{"formula": "Cu2NiGeO5", "sg": "C2/m, no. 12", "xc": "PBEsol", "D(E) averaged from about 0.4 eV below to about 0.4 eV above E_F [states/eV per atom]": 0.334, "spin polarisation near the Fermi level [%]": -8.60, "largest local magnetic moment (spin contribution) [Bohr magnetons]": 1.524}